Simulation summary

Q: What does r²SCAN-D4/SMD//B3LYP-D4 give for the Si(NH2)3-NHSi(OH)3 + HF reaction in water (Si–N bond breaking, silicon nitride cluster model) (associative attack at 1 molar etchant, with 3 more water molecules included explicitly) (remark: this method missed its lab check; the change with temperature is unreliable; probably overstates the barrier, as another protonated group would leave first; ωB97M-V's Si-N barriers are far below those from measured etch rates)?
A: The log10 of the Eyring rate constant per bond (s⁻¹) at 80 °C and 1 M etchant is 7.9.

Q: What does optB88-vdW//rev-vdW-DF2 give for the surface reaction CH3NH2(a) → CH3(a) + NH2(a) over Ni-terminated Ni2Si(100) (δ phase, axes b < a < c) (remark: the same calculation in rev-vdW-DF2 missed its lab check)?
A: The activation energy (E_a) relative to the adsorbed reactant state is 1.96 eV and the energy of the activated complex relative to the reactant in the gas phase is 0.51 eV.

Task: estimate the HSE06 (relaxed in HSE06) + transition-state theory with r²SCAN prefactors result for H interstitial in amorphous In-Ga-Zn-O (In:Ga:Zn = 1:1:2) (S8 (162-atom structural model)) (remark: a learned potential made the glass; the activation energy is too high, to judge by measurements).
Answer: log10 of the defect diffusion coefficient in cm²/s for charge state +1 at 100 °C -16.2, log10 of the defect diffusion coefficient in cm²/s for charge state +1 at 200 °C -13.2, log10 of the defect diffusion coefficient in cm²/s for charge state +1 at 300 °C -11.3 and log10 of the defect diffusion coefficient in cm²/s for charge state +1 at 400 °C -9.9

Task: estimate the PBEsol result for yttrium-doped tetragonal ZrO2 (space group P42/nmc) with Y on 6.25% of its cation sites and compensating vacancies on 1.56% of its O sites (lattice-matched to the polar phase's (111) plane under +1% biaxial strain, own minimum-energy orientation, cation disorder from a single Zr30Y2O63 SQS) (remark: not checked against measurements).
Answer: pseudocubic short-axis length 5.099 Å, intermediate axis length of the pseudocubic unit cell 5.109 Å and longest pseudocubic lattice parameter 5.199 Å

Task: estimate the r²SCAN+rVV10 result for wurtzite GaN with Mg on 8.33% of the cation sites and Si on 8.33% of the cation sites (stress-free, one quasi-random Ga40Mg4Si4N48 cell, uniform polarization reversal through the layered hexagonal structure).
Answer: volume per cation site at the transition state 21.78 Å^3, c/a (TS) 1.390 and theoretical band gap E_g (at the transition state) 1.98 eV

Q: What does harmonic transition-state theory on optB88-vdW//rev-vdW-DF2 give for Rh(PF3)* → Rh* + PF3* on the Rh(111) surface (remark: the same calculation in rev-vdW-DF2 missed its lab check on barriers)?
A: The decadic logarithm of the forward rate coefficient in s⁻¹ at 200 °C is 10.8, the decadic logarithm of the forward rate coefficient in s⁻¹ at 300 °C is 11.1, the decadic logarithm of the forward rate coefficient in s⁻¹ at 400 °C is 11.2 and the log10 of the reverse rate constant in s⁻¹ at 300 °C, per site at unit coverages is 10.7.

Q: What does rev-vdW-DF2 give for the elementary step IrCl(CO)2* → IrCl(CO)* + CO* on Ir(111) in the presence of 3.9 preadsorbed CO per nm² (periodic surface cell of 1.03 square nanometres) (remark: this method missed its lab check on clean surfaces' barriers; the barrier may be too high, as the path starts above the reactants' lowest state)?
A: The activation energy (E_a) relative to the adsorbed reactant state is 0.44 eV, the transition-state energy relative to the separately adsorbed products is 0.56 eV and the transition-state destabilization relative to the clean surface, both energies referenced to the gas (positive = less stable) is 0.32 eV.

Q: What does r²SCAN+rVV10 give for (cyclopentadienyl)tris(dimethylamido)hafnium adsorbed on a full inhibitor layer of iodoethane (bound by EtI → C2H4* + I* + ½ H2; 2.7 per nm²) on bare W(110) (1.48 nm² cell) (remark: not checked against measurements)?
A: The adsorption energy for molecular (undissociated) adsorption, negative if favorable is -0.77 eV.

Q: What does optB88-vdW//r²SCAN+rVV10 give for the reaction [C4H9O3P]H* + MoO2Cl2 → [C4H9O3P]MoOCl2(OH)* at a full inhibitor layer of butylphosphonic acid (bound by BuPO3H2 + OH* → PC4H10O3* + H2O; 5.4 per nm²) on a-Al2O3 slab with 7.2 surface OH per nm² (1.11 nm² periodic slab model) (remark: not checked against measurements; an unconfirmed saddle; one patch of a glass that a learned potential made; the reference layer relaxed to a lower form; the slab has a lower form)?
A: The ΔE_TS (vs. separated reactants) is 0.72 eV and the activation barrier from the adsorbed state is 1.28 eV.

Q: What does TASK on r²SCAN+rVV10 geometries give for a shorted capacitor of polar (Pca21) Hf0.5Zr0.5O2 (001) on Ti-ended TiN(111) and under W(110) (8 cation planes thick, ordered alloy, rock-salt TiN and bcc W strained to fit the film, abrupt single-domain model, polarization counted from cubic fluorite, polarized toward the top interface) (remark: the same calculation in HSE06 missed its lab check)?
A: The electron SBH at the interface on the tail side of the polarization vector is 1.38 eV, the n-type SBH (polarization into the interface) is 2.25 eV, the p-type SBH (polarization away from the interface) is 3.98 eV and the E_F − E_V at the interface that the polarisation points towards is 3.12 eV.

Task: estimate the r2SCAN result for a native Si interstitial in zinc-blende carborundum (lowest-energy configuration for each charge state) (remark: the spin is unsure; not checked against measurements).
Answer: lowest principal value of the elastic dipole tensor for q = +2, E_F = E_VBM (positive = expansive) 11.7 eV, intermediate principal value of the force dipole tensor (elastic dipole, positive for dilation of the crystal) in the +2 charge state, E_F at the valence band top 11.7 eV and largest elastic dipole eigenvalue at charge +2, Fermi energy at the valence-band maximum (positive if the lattice expands) 13.8 eV

Task: estimate the BEEF-vdW on rescaled rev-vdW-DF2 geometries result for outward diffusion of C at the Co/Si-terminated CoSi2(110) surface (1.2 C atoms/nm², from its most stable site 2.15 to 4.3 Å deep to that up to 2.15 Å deep) (remark: not checked against measurements; metastable, as a structure with a displaced host atom lies lower; a lower route may have been missed; a lower minimum on the inner side makes the barrier from there higher).
Answer: effective barrier for the overall process, ZPE not included 0.45 eV

Q: What does DD-RSH-CAM give for a substitutional Cd atom in elemental silicon (Si)?
A: The zero-phonon line energy E_ZPL for capture of a hole by the defect with charge -1 is 0.56 eV.

Task: estimate the r2SCAN result for a silicon dangling bond backed by two Si and one O near the interface of SiO2 on Si0.75Ge0.25(001) biaxially strained to Si (0.7 Å into the Si0.75Ge0.25 from interface 2, total charge 0, reaction: Si• + H2 → Si-H + H) (remark: one path at one site in one model; the released atom ends up bonded, not free; the same calculation in HSE06 missed its lab check).
Answer: ΔE_IS vs. DB⁰ + H2(g) 0.52 eV, energy of the transition state with respect to the neutral dangling bond plus free H2 0.95 eV, final-state energy, E_FS, with the bare neutral dangling bond and H2 in the gas phase as the energy zero 0.47 eV and reaction energy referenced to isolated reactants, with the products fully separated 1.31 eV

Task: estimate the HSE06 on r²SCAN+rVV10 geometries result for a free-standing HfO2 slab (parent phase: monoclinic P21/c, orientation: (-111), cation layers: 2) (relaxed in-plane lattice parameters, as-cut surface areas, clean surfaces) (remark: not checked against measurements; the k-mesh can miss a band edge).
Answer: mean ionization potential (IP) of the top and bottom surfaces 7.94 eV, electron affinity E_vac − E_C (avg. of both sides) 2.07 eV and theoretical band gap E_g (counting any surface states) 5.86 eV

Task: estimate the HSE06 on r²SCAN geometries result for heavily boron-doped SiGe (F-43m, 1.5×10²¹ dopant atoms/cm³ on 6.25% of the silicon sites) (long-range-ordered alloy, regularly spaced neutral dopants, constrained to the pristine r2SCAN cell, no SO coupling) (remark: not checked against measurements).
Answer: p/N_A 1 and theoretical undoped host band gap 1.091 eV